With PBEsol, we obtain for AlGa<sub>3</sub>In<sub>2</sub>P<sub>6</sub> (Pmm2) a frequency of the lowest Γ-point optical mode (negative values denote imaginary frequencies) of 56.69 cm-1.